formula & symmetry & system & method & remark & result \\
\hline
Cu₂HfSe₂Te (110) & C2/m & 11.5 Å film & HSE06 & - & ionization potential 5.85 eV \\
Ag2Sn & I4/mmm & (100) surface, 7.3 Å film & PBEsol+D3 & - & work function 4.33 eV \\
ordered La₂AsTe₀.₅S₀.₅ (110) & Imma & 6.1 Å film & HSE06 & - & density of states within about 0.2 eV of the Fermi level 0.427 states/eV per atom \\
NiTa₂V₃ & R-3m & neutral antisite Ta on the Ni sublattice, 24-atom cell, from the pure elements & r2SCAN & - & formation energy 0.58 eV \\
Al₄CoIr₅ & - & (110)-oriented slab, about 8 Å thick & HSE06 & doubtful: the cells may be in different spin or electronic states, so their differences needn't come from the stated change & net magnetic moment 0.33 μB per atom \\
MgMo2Rh3 & P4/mmm & - & MVS & - & density of states within about 0.4 eV of the Fermi level 0.645 states/eV per atom \\
CaIr2SiGe & P4/nmm & - & r2SCAN & - & density of states within about 0.2 eV of the Fermi level 0.450 states/eV per atom \\
Br₆GeRbSb & P312 & neutral interstitial Rb, 27-atom cell & MS1 & - & net spin moment of the cell 1.001 μB \\
AlCuTi₆ & P-6m2 & neutral Ti monovacancy (site 1 of 2), 24-atom cell, from the pure elements & HSE06 & doubtful: it includes the strain energy of another functional's geometry & formation energy 2.01 eV \\
CoFe₂Ni₂Pd & - & (100)-oriented slab, about 11 Å thick (on the ordered crystal's own axes) & BLYP & - & theoretical band gap 0.00 eV \\
ordered Zr₀.₅Ti₀.₅Pd (110) & P4/mmm & 13.0 Å film & HSEsol & - & density of states within about 0.2 eV of the Fermi level 0.700 states/eV per atom \\
Cd₃O₂S (010) & Cc & 11.3 Å film & AM05 & - & theoretical band gap 0.76 eV \\
MoNbS₃Se & P1 & Sb atom occupying a Se lattice site, 1 in 6 & HSE06+D3(BJ) & - & substitution energy 1.24 eV \\
N₂SeZr₂ (10-11) & P6₃/mmc & 6.1 Å film & HISS & - & theoretical smallest direct gap 2.085 eV \\
ordered In₀.₅Ga₀.₅As₀.₇₅Sb₀.₂₅ (010) & Cm & 8.4 Å film & PBEsol & - & ionization potential 4.86 eV \\
CoGa₂Mg (010) & P2₁/c & 3.6 Å film & TM & - & work function 4.24 eV \\
ordered Mg₀.₂Cd₀.₄Hg₀.₄O & C2/m & - & MACE-MPA-0 (machine-learned potential) & doubtful: the cell and its end members may not have kept one structure & energy of mixing from MgCd4O5 and MgHg4O5 in the I4/m structure 11.40 meV/atom \\
Ba₂GaInO₅ & Ima2 & Al atom occupying a Ga lattice site, 1 in 4 & DSH & - & theoretical widest gap near the Fermi level 4.314 eV; theoretical gap between filled and empty levels 4.314 eV \\
Co₄InSe₈ & F-43m & neutral Se monovacancy (4-fold site), 26-atom cell, from the pure elements & LDA & doubtful: it includes the strain energy of another functional's geometry & formation energy 1.87 eV \\
BaGa₂MgZn₂ (11-20) & P-3m1 & 8.8 Å film & r2SCAN & - & density of states within about 0.2 eV of the Fermi level 0.499 states/eV per atom \\
Ga₂S₂Te₂Zn & P1 & neutral S monovacancy (site 2 of 2), 35-atom cell & LDA & - & theoretical widest gap near the Fermi level 1.236 eV; theoretical gap between filled and empty levels 1.236 eV \\
CHfN₆Ti₆ & R3m & - & PBEsol+U & - & density of states within about 0.4 eV of the Fermi level 0.378 states/eV per atom \\
ordered Hf₀.₅Zr₀.₅SeTe & P-3m1 & neutral antisite Hf on the Zr sublattice, 48-atom cell, from the pure elements & r2SCAN+D3(BJ) & - & formation energy 0.16 eV \\
ordered ScTa₀.₅Nb₀.₅O₄ & P2 & neutral O monovacancy (site 4 of 4), 24-atom cell, from the pure elements & PBEsol & - & formation energy 6.74 eV \\